## vacancy-compensated monoclinic P21/c ZrO2 (12.5 cation% Al, 3.12% of O sites vacant) with the dopants in successively filled adjacent cation layers perpendicular to [010] of the polar phase, Zr28Al4O62 cell at its equilibrium lattice parameters
r2SCAN+rVV10 results
remark: the monoclinic phase is strongly distorted
mean bond length around Zr: 2.128 Å

## Al/V co-doped tetragonal ZrO2 (P42/nmc) with 6.25% Al and 6.25% V on the cation sites, zero external stress, random alloy modelled by one Zr28Al2V2O64 SQS
r2SCAN+rVV10 results
remark: the tetragonal cell is distorted, and is tetragonal only on average
mean bond length around Zr: 2.143 Å